## Lu3SbN [I41/amd]
r2SCAN results
net magnetic moment: 0.00 μB/atom